Computed values

Sr3Pd20P6 (Fm-3m) | DFT-r2SCAN | shear modulus 37.1 GPa | Young's modulus 103 GPa | Poisson ratio 0.38 | density 9.19 g/cm³ | hydrostatic bulk modulus 143 GPa | universal anisotropy index 0.32
LaY₇O₁₂ (No. 15) | DFT-r2SCAN | shear modulus 62.2 GPa | Young's modulus 163 GPa | Poisson ratio 0.31 | density 5.16 g/cm³ | hydrostatic bulk modulus 145 GPa | universal anisotropy index 0.14